Calculated properties

crystal & space group & theory & remark & result \\
\hline
ErPdPb & P-62m & r2SCAN & - & states at Fermi level with spin-orbit coupling 0.30 per eV per atom \\
YbNi4Tl & F-43m & r2SCAN & - & reflectance (450 nm) 40 %; reflectance (550 nm) 56 %; reflectance (633 nm) 66 %; reflectance (650 nm) 66 % \\
Cs$_{3}$Ca$_{2}$NpS$_{6}$ & C2/m, no. 12 & r²SCAN+rVV10 shifted to the HSE06 gap & - & refractive index at long wavelengths 2.16; electronic permittivity 4.69; refractive index at 589 nm 2.37; birefringence at long wavelengths 0.052; birefringence at 589 nm 0.151; onset of direct absorption at 1 per μm 2.21 eV \\
AgBe2Cl6 & C2/c, #15 & r2SCAN & - & volume 21.6 Å³ per atom \\
LaCoC & P2$_{1}$/c, no. 14 & r2SCAN & - & formation energy -0.20 eV per atom \\
Ba$_{4}$AgIn$_{3}$ & P4/mmm, no. 123 & r2SCAN & - & resistivity times mean free path along worst axis 44.7 ×10⁻¹⁶ Ω m² \\
La$_{4}$PdSi$_{3}$ & Pmm2, no. 25 & r2SCAN & - & elastic constant (C44) 27.0 GPa; elastic constant (C55) 13.7 GPa; elastic constant (C66) 45.8 GPa \\
Pd$_{2}$HfGa & P6$_{3}$/mmc, no. 194 & r2SCAN & metallic, and in good metals electrons carry most of the heat & bulk over shear modulus 2.94; longitudinal sound speed 4.63 km/s; transverse sound speed 2.24 km/s; mean sound speed 2.51 km/s; Debye temperature 292 K; minimum lattice thermal conductivity 0.77 W/(m K) \\